r²SCAN-D4//ωB97X-D3(BJ) gives the gas-phase adduct of ScBr3 with H2O2 preceding protonolysis to Sc(OOH)Br2 and HBr (singlet state) (remark: not checked against measurements) an enthalpy at 298 K relative to the separated reactants of -116.2 kJ/mol.